Simulation summary

1. gaseous Re(SiH3)Cl4: ωB97M-V//ωB97X-D3(BJ) 2S + 1 of the lowest-energy spin state 3
2. IrCl(CO)3 adsorbed on Si-terminated IrSi(011) (axes b < a < c) precovered with 10.2 H per nm², 1.57 nm² cell: r²SCAN+rVV10//rev-vdW-DF2 (remark: the same calculation in rev-vdW-DF2 missed its lab check on clean surfaces; the layer rearranges into a higher form than its reference, and a lower one may exist) surface binding energy of the adsorbate, Eb (negative if bound) -2.50 eV
3. 4H-silicon carbide (P6_3mc, #186), pair made of a substitutional phosphorus impurity at the silicon site and a carbon-site vacancy, on the hexagonal site of Si and the quasi-cubic site of C, net spin 0 μB at charge +3 and 1 μB at charge +2, in a metastable form at charge +2: DFT-r2SCAN (remark: the pair isn't bound at some charges; this method missed its lab check) (+3/+2) level relative to the valence band maximum 0.22 eV, (+3/+2) level's depth below the conduction band minimum 2.38 eV
4. reaction NiCl2* + Si* → NiCl* + SiCl* on Ni-terminated δ-Ni2Si(100) (axes b < a < c) precovered with 13.4 Si per nm², 1.05 nm² cell: r²SCAN+rVV10//rev-vdW-DF2 (remark: the same calculation in rev-vdW-DF2 missed its lab check on clean surfaces' barriers; the clean surface's value is doubtful; the barrier may be too low, as DFT didn't follow the whole path) transition-state energy relative to that on the clean surface, both referenced to the gas phase 0.85 eV